DFT results

compound, symmetry, case, theory, remark, energy of formation [eV/atom], experiment
Ta4BC, P4/mbm, -, r2SCAN+rVV10, -, -0.41, -
ordered ScAl0.5In0.5Se3, Cm, -, rev-vdW-DF2, -, -1.14, -
ordered Mg0.6Hg0.4S0.2Te0.8, R3m, -, AM05, doubtful: it includes the strain energy of another functional's geometry, -0.57, -
Ir3CuAl4, I4/mmm, ordered I4/mmm structure with 50% unlike-atom pairs, DFT-LDA, doubtful: it includes the strain energy of another functional's geometry, -0.83, -
Ga6AlN3P4, R3m, -, SCAN+rVV10, doubtful: it includes the strain energy of another functional's geometry, -0.35, -
W2TiMoSe8, Pmm2, -, SevenNet-0 (machine-learned potential), doubtful: it includes the strain energy of another functional's geometry, -0.75, -
TaNb4MoC3, Cm, -, optB88-vdW, doubtful: it includes the strain energy of another functional's geometry, -0.51, -
Pb7SSe4Te2, R-3m, -, r²SCAN, -, -0.62, -
Zn2AlBiO6, R3, -, r²SCAN, -, -1.79, -
MgCd2Ni2O5, Cm, -, r²SCAN, -, -1.34, -
RuCu5Al4, P3m1, -, HSE, -, 0.04, -
tristrontium aluminate (Sr3Al2O6), I4/mmm, -, HSE, doubtful: it includes the strain energy of another functional's geometry, -3.02, Sr3Al2O6 (Pa-3): formation enthalpy = -844.79 kcal/mol (298 K)
HgSn2Se3, I4/mmm, -, r²SCAN, -, -0.31, -
Mg2GeSe4, Fd-3m, -, DFT-LDA, doubtful: it includes the strain energy of another functional's geometry, -0.75, -
ordered SnZnTe0.5S0.5Se, P3m1, -, PET-OMAD-S (machine-learned potential), doubtful: it includes the strain energy of another functional's geometry, -0.33, -
Hg2Zn5S7, R3m, -, r2SCAN+rVV10, -, -0.78, -